DFT results

At the r²SCAN level, Ti2FeNi (P4/mmm) shows an imaginary dielectric function ε_2 (interband only) at 3 eV of 20 and an imaginary dielectric function ε_2 (interband only) at 5 eV of 13.
According to r²SCAN with spin–orbit coupling, CsIn2Sn2Br7 (Imm2) has a spin-splitting energy ΔE (VB) of 51 meV and a spin splitting Δ_CB of 120 meV.
At the r²SCAN level, MgPtAu2 intermetallic (P4/mmm) shows an E_f of -0.52 eV/atom.
At the r²SCAN level, CaPd2Ge (Pnma) shows a n(Pd 4d) per atom summed over filled states of 9.4, a DOS-weighted average of E − E_F over occupied Pd 4d states of -3.11 eV, a n(Ge 4s) per atom summed over filled states of 1.5, a DOS-weighted average of E − E_F over occupied Ge 4s states of -9.07 eV, a n(Ge 4p) per atom summed over filled states of 3.2 and a DOS-weighted average of E − E_F over occupied Ge 4p states of -3.17 eV.
According to r²SCAN, Ni2PtCu2Zn2 intermetallic (C2/m) has a ρλ along the worst axis of 10.1 ×10⁻¹⁶ Ω m².
According to r²SCAN, Mg3Pd2PtIn3 intermetallic (P-62m) has an E_f of -0.58 eV/atom.
At the r²SCAN+rVV10 level, Ba2BiAs2 (barium bismuth arsenide) (Immm) shows a theoretical band-gap energy of 0.00 eV.
At the r²SCAN+rVV10 level, Os2NBr8 (C2/m) shows a net magnetization of 0.00 μ_B/atom.
According to r²SCAN+U+rVV10, Cs3VBr6 (cesium vanadium bromide) (R-3c) has an average net Bader charge per Cs atom of 0.85 e, an average net Bader charge per V atom of 1.66 e and an average net Bader charge per Br atom of -0.70 e.
At the r²SCAN+U level, Sr3Ti2MoO9 (strontium titanium molybdenum oxide) (C2/m) shows an electron mass parallel to the b-axis of 0.42 m_e and an effective mass of electrons at an angle of 20° to [101] of 0.45 m_e.
According to r²SCAN, Ca2MnIr4Si3 (calcium manganese iridium silicide) (P-4m2) has a total DOS at the Fermi energy calculated with SOC of 0.35 per eV per atom and a cohesive energy with SOC of 5.57 eV/atom.
According to r²SCAN, TiV2Ir intermetallic (Ama2) has a total DOS at the Fermi energy calculated with SOC of 0.74 per eV per atom and a cohesive energy with SOC of 5.66 eV/atom.